Calculated properties

We ran DFT (PBEsol) on ThTlInF₆ (space group P6̄, #174) (+1.5% isotropic strain within the (0001) plane) and found that its strain energy is 2.208 meV atom⁻¹ and its mean biaxial stress (tension positive) is 1.352 GPa.
When ordered CdS₀.₅Se₀.₂₅Te₀.₂₅ (space group I4̄2m, #121) is calculated with vdW-DF-C09, the atomic volume is 28.1 Å^3/atom.
When Mo2IrZn (space group P4/mmm) (on the lattice of Fe2IrZn) is calculated with BEEF-vdW, the DOS within ~0.2 eV of E_F is 0.771 states/eV per atom and the ⟨v_F⟩ is 4.192 10⁵ m/s.
When ScMo₅ (space group Cmmm, #65) is calculated with DFT (PBEsol), the electrical resistivity at 300 K is 8.3 uOhm cm.
When ordered Mg₀.₂₅Cd₀.₂₅Zn₀.₅Te (space group R3m, #160) is calculated with r2SCAN meta-GGA, the static dielectric constant is 9.9.
We ran DFT-LDA on VRu2Zn (space group P4/mmm) (remark: doubtful: it includes the strain energy of another functional's geometry) and found that its E_form is -0.19 eV atom⁻¹.
When Ag2AuSn2 (space group P3m1) is calculated with SOGGA, the DOS within ~0.2 eV of E_F is 0.374 states/eV per atom.
When HgInPS (space group R3m, #160) is calculated with DFT (PBEsol), the lowest optical-branch frequency at the BZ center (negative for an imaginary mode) is 32.01 cm⁻¹.
We ran HISS on TiSn3S3Se5 (space group P3m1) (+0.8% uniaxial strain along [1-100]) (remark: doubtful: the cells may differ in a second way, such as a distortion that only some of them made, so their differences needn't come from the stated change) and found that its theoretical E_gap is 1.23 eV.
When LiTeF₆ (space group Fm3̄m, #225) is calculated with DFT (PBEsol), the E_form is -2.21 eV atom⁻¹.
We ran DFT (PBEsol) on calcium fluorosilicate (space group Fm3̄m, #225) and found that its atomic volume is 15.2 Å^3/atom.
When Y₆WO₁₂ (space group R3̄, #148) is calculated with HISS, the maximum zone-centre phonon frequency ω_max of the modelled cell is 847.0 cm⁻¹.
When InGa4P2As3 (space group R3m) (+1.2% biaxial strain in the (0001) plane) is calculated with DFT (PBEsol), the atomic volume is 23.1 Å^3/atom.
When potassium dichloroiodate (space group R3̄m, #166) is calculated with DFT (PBEsol), the harmonic average of the effective mass of holes over crystal directions is 1.284 m_e, the Hill shear modulus is 3.50 GPa, the Hill Young's modulus E_H is 9.48 GPa, the elastic constant C11 is 17.86 GPa and the elastic constant C12 is 13.55 GPa.
When Ca₃Tl₃SeS₂Cl₃ (space group Cm, #8) is calculated with HSE06 hybrid DFT, the theoretical smallest valence-to-conduction band gap at the same k-point is 3.545 eV.
We ran HSE06 hybrid DFT on ScCu₂Au₂Sn (space group Imm2, #44) and found that its theoretical E_gap is 0.00 eV.